DFT results

Q: What does hybrid DFT (HSE06) give for V_{Al} in wurtzite aluminium nitride (charge 0, spin 3/2, about C3v symmetry, nucleus: N with 4 Al at 1.88 to 1.91 Å, 5.04 Å from the atom with the most spin, mean of 3 alike)?
A: The isotropic part of the nitrogen-14 hyperfine tensor is 0.73 MHz, the ¹⁴N dipolar HFCC A_dip (A∥ = A_iso + 2A_dip) is 0.50 MHz, the ¹⁴N NQCC is 0.09 MHz, the spin-up minus spin-down electron count in the atom's Voronoi cell is 0.024 electrons, the site-projected net spin of s character (PAW sphere) is 0.001 electrons and the site-projected net spin of p character (PAW sphere) is 0.018 electrons.

Q: What does transition-state theory on optB88-vdW//r2SCAN+rVV10 (no better than guessing on published processes) give for the initial uptake of RuO4 after the inhibitor butylamine (100 Pa; a full layer wherever it stays) on adsorbate-free TiN(100) versus a-Si3N4 with coverages of 4.3 NH2 nm⁻² and 4.3 NH nm⁻² (precursor partial pressure 10 Pa) (remark: r2SCAN+rVV10 missed its lab check on sticking probabilities; first steps on ideal surfaces, not a film's selectivity; one patch of a glass that a learned potential made; the limits are for a further step that takes 1 s or no time; the slab has a lower form; this approach missed its lab check on selectivity; uptake on Si3N4 may be too low; uptake on TiN(100) is rough)?
A: The lower limit of lg(r_TiN(100)/r_Si3N4) at 350 °C is 6.7 and the upper limit of log10 of the uptake rate on TiN(100) over that on Si3N4 at 350 °C is 8.4.

Task: estimate the hybrid DFT (HSE06) result for a vacant O site with hydrogen introduced, located close to where amorphous Al2O3 meets the (001) face of bixbyite In2O3 (d_int = 0.1 Å (in a-Al2O3, from interface #1)) (remark: one site in one model; a nearby site is lower; a lower state of another sort isn't counted; a lower structure may be missing; the passivant doesn't stay bonded at the defect; not checked against measurements).
Answer: hydrogen binding energy (positive when bound, relative to the free atom) for a charge-conserving reaction at q = +2 2.72 eV, energy gained by binding a free H atom with the Fermi level at the top of the valence band of bixbyite In2O3 5.26 eV, binding energy with respect to free atomic hydrogen for a mid-gap Fermi level in bixbyite-type In2O3 (positive means favourable) 3.95 eV and E_bind(H) (isolated-atom reference, exothermic positive, EF = E_CBM of bixbyite In2O3) 3.00 eV

Q: What does ωB97M-V/SMD//B3LYP-D4 give for the first transition state in the aqueous cleavage of the B-O bond of B(OH)2-OSi(OH)3 (a cluster model of borosilicate glass) by water (helped by acetic acid) (3 further explicit waters, etchant at 1 mol/L, associative path; at this point: B-O forms)?
A: The WBI(B–O_leaving) is 0.85, the IAO charge on the central B atom is 0.92 e, the net atomic charge of the leaving O from IAO population analysis is -0.88 e and the bond order (Wiberg) of the nascent B–O bond is 0.28.